| Crystal | Symmetry | System | Functional | Theoretical minimum direct band gap [eV] | measured |
|---|---|---|---|---|---|
| ordered Cd₀.₅Hg₀.₅S | Cm, #8 | uniaxially strained by -1% along [100] | HSE06@PBE | 1.198 | - |
| Nb₂SnO₆ | P-3m1, #164 | at 6 GPa | GLLB-SC | 1.578 | - |
| AlN | - | +1.5% [11-20] uniaxial strain, lateral dimensions fixed | GW (G0W0 from PBE) | 5.596 | unstrained AlN (P63mc): band gap = 6.02 eV |
| ordered Sn₀.₂₅Ge₀.₇₅Br₂ | P-6m2, #187 | under biaxial strain of -4.5% in the (0001) plane | rev-vdW-DF2 | 1.910 | - |
| CaCd5O6 | P-62m | - | HSE06@PBE | 1.903 | - |
| In₆TeS₂Se₃ | - | sheet, biaxial strain ε_∥ = +2.4% | HSE06@PBE | 1.765 | - |
| CaCd₂As₂ | P-3m1, #164 | - | B3LYP | 1.518 | - |
| ordered Cd₀.₂₅Mg₀.₅Zn₀.₂₅O | Pm, #6 | - | DFT-PBEsol | 1.411 | - |
| ordered Sc₀.₅Ga₀.₅N | R-3m, #166 | in the ScInN₂ lattice | GW (G0W0 from PBE) | 2.264 | - |
| YGaAl₂N₄ | Cm, #8 | in the InGaAl₂N₄ lattice | DFT (LDA) | 3.176 | - |
| Na₂Zn₂CSe | P4mm, #99 | - | vdW-DF-cx | 0.764 | - |
| Li6NCl3 | I4/m | on the lattice of Li6NBr3 | PBEsol+D3(BJ) | 2.378 | - |